First-principles data

Task: estimate the r²SCAN result for the Σ51 (551)[1-10] symmetric tilt grain boundary in rock-salt MgO (remark: a lower structure may exist).
Answer: minimum Mg-Mg distance 2.70 Å, minimum Mg-O distance 1.96 Å and minimum O-O distance 2.59 Å